Calculated properties

Compound & Symmetry & System & Theory & Remark & Result & experiment \\
\hline
trigonal Al$_{5}$Ga & #164 & - & DFT-LDA & - & density of states within about 0.4 eV of the Fermi energy 0.411 states/eV per atom & - \\
cubic HfMo$_{4}$Sc & #216 & - & DFT-LDA & - & density of states within about 0.4 eV of the Fermi energy 0.833 states/eV per atom & - \\
tetragonal ordered Pd$_{5}$Zn$_{0.75}$Cd$_{0.25}$ & #139 & - & MACE-MPA-0 (machine-learned potential) & - & G$_{H}$ 48.29 GPa; E$_{VRH}$ 130.3 GPa; highest phonon frequency at q = 0 for the cell used in the calculation 215.7 1/cm; energy of mixing ΔE$_{mix}$ (reference states: Pd$_{5}$Zn and Pd$_{5}$Cd, both in space group P4/mmm) 10.99 meV atom⁻¹; polycrystalline Poisson's ratio ν (Hill average) 0.349; longitudinal wave velocity of the polycrystalline aggregate 4.364 km s⁻¹ & - \\
tetragonal AgBaGa$_{3}$ & #107 & (100) surface, 9.0 Å thick & HSEsol & - & computed bandgap 0.00 eV & - \\
tetragonal ordered Ta$_{0.5}$Nb$_{0.5}$W & #123 & - & DFT-LDA & doubtful: it includes the strain energy of another functional's geometry & ΔH$_{f}$ -0.05 eV per atom & - \\
Ag6ZnSn2 & Immm & neutral Ag vacancy (10-fold site), 27-atom cell & r2SCAN+rVV10 & - & density of states within about 0.4 eV of the Fermi energy 0.338 states/eV per atom & - \\
trigonal Al$_{2}$Ca$_{2}$Se$_{5}$ & #164 & neutral Ca vacancy, 36-atom simulation cell & DFT-LDA & - & net spin magnetic moment per cell 0.000 μ_B; maximum site-projected spin moment 0.000 μ_B & - \\
trigonal BInP$_{2}$ & #156 & - & rMS-RPBEl & - & density of states within about 0.2 eV of the Fermi energy 0.094 states/eV per atom & - \\
rhombohedral ordered NiTe$_{0.5}$Se$_{1.5}$ & #166 & - & r2SCAN+D3(BJ) & - & atomic volume 20.2 Å³ per atom & - \\
CdInAsS & R3m & (11-20) surface, 8.5 Å film & HSE06 hybrid DFT & - & average nearest-neighbour interatomic distance 2.532 Å; film thickness (nucleus to nucleus) 7.165 Å; minimum interatomic distance 2.467 Å & - \\
monoclinic S$_{7}$Sn$_{3}$TeZr & #6 & - & rev-vdW-DF2 & - & computed bandgap 0.00 eV & - \\
monoclinic Ge$_{2}$Sc$_{2}$Te$_{5}$ & #8 & - & r2SCAN meta-GGA & doubtful & m$_{e}$* 0.79 mₑ & - \\
Cd4Zn3S5Te2 & R3m & neutral S vacancy (site 3 of 5), 42-atom cell & DFT (PBEsol) & - & computed gap between the highest occupied and lowest unoccupied levels 0.000 eV & - \\
LiBaP & P63/mmc & neutral F interstitial, 24-atom cell & DD-RSH-CAM & doubtful & net spin magnetic moment per cell 0.250 μ_B; maximum site-projected spin moment 0.095 μ_B & - \\
triclinic Ag$_{3}$Al$_{5}$ & #1 & - & r2SCAN-L & - & density of states within about 0.4 eV of the Fermi energy 0.286 states/eV per atom & - \\
rhombohedral B$_{2}$PSb & #160 & - & LAK & - & computed widest band gap in the vicinity of the Fermi level 0.824 eV; computed gap between the highest occupied and lowest unoccupied levels 0.824 eV & - \\
Ba$_{2}$NaO$_{6}$Ru & - & slab cut parallel to the (110) plane, ~12 Å thick, outermost O replaced by C & DFT (PBEsol) & - & total magnetic moment per atom 0.20 μB per atom & - \\
orthorhombic CGe$_{5}$Si$_{2}$ & #35 & neutral C vacancy, relative to the pure elements, supercell of 32 atoms & PET-OMat-S (machine-learned potential) & doubtful: a label or description may not fit the structure that was computed & formation enthalpy -0.56 eV & - \\
tetragonal BiLaY & #139 & Zr incorporated on the La sublattice, site fraction 1/10 & DFT-LDA & doubtful: it includes the strain energy of another functional's geometry & substitution energy 0.59 eV & - \\
cubic Cl$_{6}$Cs$_{2}$PbPd & #225 & neutral antisite Pb on the Pd sublattice, relative to the pure elements, supercell of 40 atoms & HSE06 hybrid DFT & doubtful: it includes the strain energy of another functional's geometry & formation enthalpy -1.90 eV & - \\
orthorhombic In$_{3}$Zr$_{5}$ & #69 & (110) surface, 12.7 Å thick & HSE06 hybrid DFT & - & computed bandgap 0.00 eV & - \\
orthorhombic CdTe$_{3}$Zn$_{2}$ & #36 & (100) surface, 19.7 Å thick & SG4 & - & electron affinity χ 3.74 eV & - \\
monoclinic AsAuSe$_{2}$Y$_{4}$ & #10 & neutral antisite As on the Se sublattice (site 1 of 2), relative to the pure elements, supercell of 32 atoms & DFT (PBEsol) & - & formation enthalpy 0.76 eV & - \\
BiTiZn & - & slab cut parallel to the (001) plane, ~14 Å slab cut parallel to {001} of the tetragonal parent structure, with As occupying the outermost Bi sites & SOGGA & - & density of states within about 0.2 eV of the Fermi energy 0.580 states/eV per atom & - \\
NiAs-type aluminum phosphide & #194 & S incorporated on the P sublattice, site fraction 1/24 & PET-MAD-S 1.6 (machine-learned potential) & - & substitution energy -1.49 eV & - \\
monoclinic B$_{4}$Cr$_{3}$Mo & #8 & - & r2SCAN meta-GGA & - & mean separation ⟨d⟩ between chromium and its 7 closest neighbors 2.220 Å; mean separation ⟨d⟩ between molybdenum and its 7 closest neighbors 2.256 Å & - \\
monoclinic AuBiMgTe$_{3}$ & #11 & (010) surface, 8.8 Å thick & HSE06 hybrid DFT & doubtful: it includes the strain energy of another functional's geometry & specific surface energy 0.01 J/m2 & - \\
monoclinic Ge$_{4}$S$_{2}$SeTe & #9 & Bi incorporated on the Te sublattice, site fraction 1/4 & r2SCAN meta-GGA & doubtful: it includes the strain energy of another functional's geometry & substitution energy 1.21 eV & - \\
monoclinic C$_{5}$V$_{6}$ & #12 & - & HSE06 hybrid DFT & - & computed bandgap 0.00 eV & C5V6 (phase not stated): band gap 0 eV (metallic, no gap) \\
rhombohedral BiLa$_{2}$Te & #166 & (11$\bar{2}$0) surface, 9.2 Å thick & MVS & - & density of states within about 0.2 eV of the Fermi energy 0.559 states/eV per atom & - \\
layered hexagonal MgMoN$_{2}$ & - & (11$\bar{2}$0) surface, 4.3 Å thick & r2SCAN meta-GGA & - & E$_{vac}$ − E$_{VBM}$ 3.95 eV & - \\
Sn4Sb2TeSe & Fmm2 & neutral Sb vacancy, 32-atom cell, from the pure elements & OFR2 & doubtful: it includes the strain energy of another functional's geometry & formation enthalpy 0.75 eV & - \\